r2SCAN run on tetragonal YGaAl2 (space group #123) finished: formation energy from the elements = -0.5 eV per atom
HSE03 run on tetragonal ZrTa (space group #129), fixed ZrMo cell finished: electronic density of states near the Fermi level (within about 0.2 eV) = 1.012 states/eV per atom, mean magnitude of the group velocity on the Fermi surface = 4.497 10⁵ m/s
r2SCAN run on rhombohedral CuSnAsTe (space group #160) (remark: without LO-TO splitting) finished: highest optical phonon frequency at Γ = 220 cm-1
EV93 run on monoclinic Pb2Sn2Te3Se (space group #8) (remark: doubtful) finished: m_h* (harmonic average over directions) = 0.095 m_e
rev-vdW-DF2 run on Zr2SnPtSe4Te4 (space group Cm) (remark: doubtful: it includes the strain energy of another functional's geometry) finished: formation energy from the elements = -0.7 eV per atom
LDA run on NaCu3SSe (space group P3m1) finished: average volume per atom = 20 A^3/atom
r2SCAN run on Sr2NH (space group R3m), on the lattice of Ba2NH finished: calculated E_g = 2.1 eV
HSE06 run on tetragonal Hf4CO3 (space group #123) (remark: doubtful: it includes the strain energy of another functional's geometry) finished: formation energy from the elements = -1.8 eV per atom